{"compound": "AlGa2PAs2", "space_group": "Imm2, #44", "method": "AK13", "mean electron mass [electron masses]": 0.25}
{"compound": "C10H6Cl2N2S2", "space_group": "P-1, #2", "system": "pressurized to 1 GPa", "method": "HSE06+D3", "mean electron mass [electron masses]": 0.92}
{"compound": "C2H18CdN2O12S2", "space_group": "P-1", "system": "at 1 GPa", "method": "r2SCAN+D3(BJ)", "mean electron mass [electron masses]": 0.85}
{"compound": "Ga2Al4AsP5", "space_group": "P3m1", "method": "GAM", "mean electron mass [electron masses]": 0.42}
{"compound": "AlGdH6", "space_group": "R-3m, #166", "method": "TASK", "remark": "doubtful", "mean electron mass [electron masses]": 0.30}
{"compound": "BiYO4", "space_group": "I4_1/amd, #141", "system": "same cell size and shape as YVO4", "method": "mBJ", "mean electron mass [electron masses]": 0.37}
{"compound": "In3LiP2Te2", "space_group": "P-4m2, #115", "method": "GGA-PBEsol", "mean electron mass [electron masses]": 0.09}
{"compound": "TlAgRb2F6", "space_group": "C2/m, #12", "method": "GGA-PBEsol", "mean electron mass [electron masses]": 0.51}
{"compound": "Hg3Mg2Te5", "space_group": "I-4m2, #119", "method": "r2SCAN+rVV10", "mean electron mass [electron masses]": 0.07}
{"compound": "C10H6O6", "space_group": "C2/c, #15", "system": "pressurized to 6 GPa", "method": "DFT-LDA", "mean electron mass [electron masses]": 2.03}
{"compound": "CdNa4As2", "space_group": "R-3m, #166", "system": "(0001) in-plane biaxial strain of +2.4%", "method": "HSE", "mean electron mass [electron masses]": 0.17}
{"compound": "Cs3SO4H", "space_group": "P-43m, #215", "method": "r²SCAN", "mean electron mass [electron masses]": 0.53}
{"compound": "ReSrF6", "space_group": "R-3m, #166", "method": "TM", "remark": "doubtful", "mean electron mass [electron masses]": 4.91}
{"compound": "CO2", "space_group": "Cmce, #64", "method": "r²SCAN", "mean electron mass [electron masses]": 0.70}
{"compound": "SO3", "space_group": "P-421c", "system": "at 4 GPa", "method": "r2SCAN+D3(BJ)", "mean electron mass [electron masses]": 0.73}
{"compound": "delafossite CuAlO2", "space_group": "R-3m", "system": "+2% uniaxial strain along [0001]", "method": "HSE", "mean electron mass [electron masses]": 0.64}
{"compound": "C6H10ClNO2", "space_group": "P-1, #2", "method": "r2SCAN+D3(BJ)", "mean electron mass [electron masses]": 4.21}
{"compound": "Pb3H4Br2", "space_group": "P-3m1, #164", "method": "MS2", "mean electron mass [electron masses]": 0.90}
{"compound": "NiSr3O4", "space_group": "R-3c, #167", "system": "same cell size and shape as Ba3NiO4", "method": "GGA-PBEsol", "remark": "doubtful", "mean electron mass [electron masses]": 4.16}
{"compound": "CdZnCu4Si2S4Se4", "space_group": "P1, #1", "system": "under uniaxial strain of -1% in the [010] direction", "method": "GGA-PBEsol", "mean electron mass [electron masses]": 0.13}
{"compound": "Zn2HgSe2Te", "space_group": "Cm", "method": "LDA+U", "mean electron mass [electron masses]": 0.05}
{"compound": "SnK2Br6", "space_group": "I4/m, #87", "method": "r²SCAN", "mean electron mass [electron masses]": 0.51}
{"compound": "ScY3O6", "space_group": "R3, #146", "system": "under uniaxial strain of +1.6% in the [0001] direction", "method": "r²SCAN", "mean electron mass [electron masses]": 1.71}
{"compound": "Ga5N2P2As", "space_group": "Imm2", "system": "+2% uniaxial strain along [010], other dimensions held", "method": "r²SCAN", "mean electron mass [electron masses]": 0.10}